{"formula": "xenotime YPO4", "sg": "I4_1/amd, No. 141", "case": "F-for-O substitution, sublattice concentration 1/24", "xc": "DFT-r2SCAN", "substitution energy E_sub [eV]": 2.1}
{"formula": "InAlS3", "sg": "R3c, No. 161", "case": "Cd-for-In substitution, sublattice concentration 1/6", "xc": "DFT-PBE", "substitution energy E_sub [eV]": 1.3}
{"formula": "La2FeCoSi2", "sg": "P-4m2, No. 115", "case": "Au-for-Co substitution, sublattice concentration 1/4", "xc": "DFT-PBEsol", "substitution energy E_sub [eV]": 0.7}
{"formula": "Sc5InN6", "sg": "C2/m", "case": "C substituting for N (next to 1 In and 5 Sc), 1 in 12", "xc": "PET-OMAD-S (machine-learned potential)", "substitution energy E_sub [eV]": 3.7}